When the (2-11) surface of FeGeSi30 (space group P1) (no spin) is calculated with DFT (r2SCAN) (remark: perhaps lowered by a distortion), the γ_surf is 1.5 J/m2.